With HSE06 hybrid DFT, we obtain for vanadium (V, which isn't a vacancy) on Ti's site in anatase TiO2 (space group I41/amd) (charge -1, spin 1, about C2v symmetry, nucleus: Ti with 6 O at 1.88 to 1.99 Å, 3.75 Å from the atom with the most spin, mean of 2 alike) a spin-up minus spin-down electron count in the atom's Voronoi cell of 0.013 electrons and a d-orbital spin population in the atom's PAW sphere of 0.013 electrons. With HSE06 hybrid DFT, we obtain for Ga on Zr's site next to a vacancy of O in monoclinic ZrO2 (space group P21/c) (charge 0, spin 1/2, on the O site with 3 Zr at a mean 2.09 Å, about C1 symmetry, nucleus: Zr with 6 O at 2.04 to 2.28 Å, 3.48 Å from the atom with the most spin) (remark: this charge is never the stable one) a spin-up minus spin-down electron count in the atom's Voronoi cell of 0.226 electrons, a PAW-sphere s spin population of the atom of 0.020 electrons, an integrated p spin density inside the atomic PAW sphere of 0.005 electrons, a d-orbital spin population in the atom's PAW sphere of 0.091 electrons and a f-electron spin density integrated over the atomic PAW sphere of 0.001 electrons. With DD-PBE0 on HSE06 geometries, we obtain for germanium at the aluminum position complexed with lanthanum at the aluminum position (GeAl–LaAl) in α-Al2O3 (space group R-3c) (charge +2, spin 1/2, about C1 symmetry, nucleus: La with 11 O at 2.13 to 3.04 Å, part of the defect, 4.13 Å from the atom with the most spin) a spin-up minus spin-down electron count in the atom's Voronoi cell of 0.026 electrons. With r2SCAN on HSE06 geometries, we obtain for scandium at the hafnium position complexed with tantalum at the hafnium position (ScHf–TaHf) in monoclinic HfO2 (charge +1, spin 1/2, about C1 symmetry, nucleus: Hf with 7 O at 2.04 to 2.21 Å, 2.14 Å from the atom with the most spin) a spin-up minus spin-down electron count in the atom's Voronoi cell of -0.014 electrons. Calculations on nickel at the lanthanum position (NiLa) in hexagonal La2O3 (charge -1, spin 1, about C3v symmetry, nucleus: La with 7 O at 2.37 to 2.86 Å, 3.94 Å from the atom with the most spin, mean of 6 alike) with r2SCAN on HSE06 geometries yield a spin-up minus spin-down electron count in the atom's Voronoi cell of 0.002 electrons. With r2SCAN on HSE06 geometries, we obtain for chlorine at the carbon position complexed with phosphorus at the carbon position (ClC–PC) in 4H-SiC (space group P6_3mc) (4H polytype, charge -1, spin 1/2, on the hexagonal site of C and the quasi-cubic site of C, about C1 symmetry, nucleus: C with 4 Si at 1.86 to 1.89 Å, 4.42 Å from the atom with the most spin) (remark: probably depends on the cell's size) a spin-up minus spin-down electron count in the atom's Voronoi cell of 0.011 electrons. Calculations on silver at the zinc position complexed with nitrogen at the oxygen position (AgZn–NO) in ZnO (charge 0, spin 1, about C1 symmetry, nucleus: Zn with 3 O at 1.95 to 1.98 Å and 1 N at 1.98 Å, 1.98 Å from the atom with the most spin) with PBEsol on HSE06 geometries (remark: the ground state is unsure) yield a spin-up minus spin-down electron count in the atom's Voronoi cell of 0.040 electrons. With HSE06 hybrid DFT, we obtain for C on N's site next to P on Si's site in Si2N2O (space group Cmc21) (charge -1, spin 1/2, about C1 symmetry, nucleus: Si with 1 O at 1.63 Å and 3 N at 1.73 to 1.75 Å, 2.99 Å from the atom with the most spin) (remark: this charge is never the stable one) a spin-up minus spin-down electron count in the atom's Voronoi cell of 0.006 electrons, a PAW-sphere s spin population of the atom of -0.001 electrons, an integrated p spin density inside the atomic PAW sphere of 0.001 electrons and a d-orbital spin population in the atom's PAW sphere of 0.002 electrons. With PBEsol on HSE06 geometries, we obtain for In on P's site in zinc-blende InP (space group F-43m) (charge 0, spin 1, about C3v symmetry, nucleus: In with 3 P at 2.53 to 2.56 Å and 1 In at 2.79 Å, 2.79 Å from the atom with the most spin, mean of 3 alike) a spin-up minus spin-down electron count in the atom's Voronoi cell of 0.173 electrons. With HSE06 hybrid DFT, we obtain for S on Si's site next to interstitial F in diamond cubic Si (space group Fd-3m) (charge 0, spin 1/2, about Cs symmetry, nucleus: Si with 1 S at 2.31 Å and 3 Si at 2.33 to 2.36 Å, with the most spin, mean of 2 alike) (remark: probably depends on the cell's size; sensitive to the k-mesh) a spin-up minus spin-down electron count in the atom's Voronoi cell of 0.067 electrons, a PAW-sphere s spin population of the atom of 0.001 electrons, an integrated p spin density inside the atomic PAW sphere of 0.019 electrons and a d-orbital spin population in the atom's PAW sphere of 0.001 electrons. Calculations on calcium at the tin position (CaSn) in rutile SnO2 (charge 0, spin 1, about C2v symmetry, nucleus: Sn with 6 O at 2.00 to 2.13 Å, 2.13 Å from the atom with the most spin, mean of 2 alike) with HSE06 hybrid DFT yield a spin-up minus spin-down electron count in the atom's Voronoi cell of -0.006 electrons, a PAW-sphere s spin population of the atom of -0.004 electrons, an integrated p spin density inside the atomic PAW sphere of -0.007 electrons, a d-orbital spin population in the atom's PAW sphere of -0.002 electrons and a f-electron spin density integrated over the atomic PAW sphere of 0.001 electrons. Calculations on boron on a lattice site complexed with nitrogen on a lattice site (BC–NC) in cubic diamond (C) (charge -1, spin 1/2, about Cs symmetry, nucleus: C with 4 C at 1.53 to 1.55 Å, 2.36 Å from the atom with the most spin) with r2SCAN on HSE06 geometries yield a spin-up minus spin-down electron count in the atom's Voronoi cell of 0.025 electrons. Calculations on N on O's site next to Ti on In's site in bixbyite In2O3 (space group Ia-3) (charge +1, spin 1/2, on the In site with 6 O at a mean 2.19 Å, about C1 symmetry, nucleus: Ti with 5 O at 1.90 to 2.19 Å and 1 N at 2.02 Å, part of the defect, 2.02 Å from the atom with the most spin) with HSE06 hybrid DFT (remark: this charge is never the stable one) yield a spin-up minus spin-down electron count in the atom's Voronoi cell of -0.029 electrons, a PAW-sphere s spin population of the atom of -0.002 electrons, an integrated p spin density inside the atomic PAW sphere of -0.003 electrons and a d-orbital spin population in the atom's PAW sphere of -0.029 electrons. With HSE06 hybrid DFT, we obtain for silicon at the arsenic position complexed with silicon at the arsenic position (SiAs–SiAs) in GaAs (charge -1, spin 1/2, about C2v symmetry, nucleus: Ga with 1 Si at 2.41 Å and 3 As at 2.46 to 2.49 Å, 2.41 Å from the atom with the most spin, mean of 2 alike) (remark: probably depends on the cell's size) a spin-up minus spin-down electron count in the atom's Voronoi cell of 0.042 electrons, a PAW-sphere s spin population of the atom of 0.004 electrons, an integrated p spin density inside the atomic PAW sphere of 0.034 electrons and a d-orbital spin population in the atom's PAW sphere of 0.007 electrons. With r2SCAN on HSE06 geometries, we obtain for gold at the silicon position (AuSi) in zinc-blende SiGe (an ordered alloy, charge 0, spin 1/2, about Cs symmetry, nucleus: Ge with 3 Si at 2.35 to 2.39 Å and 1 Au at 2.43 Å, 4.06 Å from the atom with the most spin) (remark: not the lowest state that a search found; the ground state is unsure; sensitive to the k-mesh) a spin-up minus spin-down electron count in the atom's Voronoi cell of 0.060 electrons. Calculations on Y on Ge's site in diamond-cubic Ge (space group Fd-3m) (at the measured lattice, charge 0, spin 1/2, about C3v symmetry, nucleus: Ge with 4 Ge at 2.43 to 2.61 Å and 1 Y at 2.92 Å, 5.68 Å from the atom with the most spin, mean of 3 alike) with r2SCAN on HSE06 geometries (remark: this charge is never the stable one; probably depends on the cell's size; sensitive to the k-mesh) yield a spin-up minus spin-down electron count in the atom's Voronoi cell of 0.032 electrons. With PBEsol on HSE06 geometries, we obtain for sulfur at the oxygen position (SO) in HfZrO4 (space group Pc) (polar orthorhombic phase, Hf and Zr in alternate (001) planes, charge +3, spin 1/2, on the O site with 2 Hf and 1 Zr at a mean 2.11 Å, about C1 symmetry, nucleus: Hf with 6 O at 1.97 to 2.31 Å and 1 S at 2.51 Å, 2.51 Å from the atom with the most spin) (remark: this charge is never the stable one) a spin-up minus spin-down electron count in the atom's Voronoi cell of 0.091 electrons. Calculations on fluorine at the oxygen position complexed with nitrogen at the oxygen position (FO–NO) in zircon-type HfSiO4 (charge +1, spin 1/2, about Cs symmetry, nucleus: F with 1 Si at 1.66 Å and 2 Hf at 2.31 to 2.61 Å, part of the defect, 2.58 Å from the atom with the most spin) with HSE06 hybrid DFT yield a spin-up minus spin-down electron count in the atom's Voronoi cell of -0.001 electrons. With DD-PBE0 on HSE06 geometries, we obtain for chromium at the gallium position (CrGa) in GaP (charge -2, spin 5/2, about Td symmetry, nucleus: Ga with 4 P at 2.35 to 2.36 Å, 7.72 Å from the atom with the most spin, mean of 12 alike) a spin-up minus spin-down electron count in the atom's Voronoi cell of 0.004 electrons. Calculations on sulfur at the oxygen position (SO) in MgO (charge +3, spin 1/2, about C1 symmetry, nucleus: S with 1 O at 1.69 Å and 6 Mg at 2.20 to 2.74 Å, part of the defect and with the most spin) with HSE06 hybrid DFT (remark: this charge is never the stable one) yield a spin-up minus spin-down electron count in the atom's Voronoi cell of 0.382 electrons, a PAW-sphere s spin population of the atom of 0.012 electrons, an integrated p spin density inside the atomic PAW sphere of 0.280 electrons and a d-orbital spin population in the atom's PAW sphere of 0.003 electrons. Calculations on germanium at the aluminum position complexed with an aluminum vacancy (GeAl–VAl) in AlN (charge +1, spin 3/2, about Cs symmetry, nucleus: Al with 4 N at 1.87 to 1.88 Å, 1.88 Å from the atom with the most spin, mean of 2 alike) with r2SCAN on HSE06 geometries yield a spin-up minus spin-down electron count in the atom's Voronoi cell of -0.001 electrons. Calculations on the hydrogen interstitial (H_i) in ZrSiO4 (space group I4_1/amd) (charge 0, spin 1/2, about C1 symmetry, nucleus: Si with 4 O at 1.60 to 1.69 Å, 3.87 Å from the atom with the most spin) with r2SCAN on HSE06 geometries (remark: this charge is never the stable one) yield a spin-up minus spin-down electron count in the atom's Voronoi cell of 0.001 electrons. With DD-PBE0 on HSE06 geometries, we obtain for Mn on Ga's site next to interstitial F in wurtzite GaN (space group P63mc) (charge +2, spin 1/2, about Cs symmetry, nucleus: Mn with 4 N at 1.56 to 1.90 Å, part of the defect and with the most spin) (remark: may be spin-contaminated) a spin-up minus spin-down electron count in the atom's Voronoi cell of 1.479 electrons. Calculations on boron at the silicon position complexed with hafnium at the silicon position (BSi–HfSi) in beta-Si3N4 (charge 0, spin 1/2, about Cs symmetry, nucleus: Hf with 5 N at 1.97 to 2.62 Å, part of the defect, 2.04 Å from the atom with the most spin) with PBEsol on HSE06 geometries yield a spin-up minus spin-down electron count in the atom's Voronoi cell of -0.004 electrons.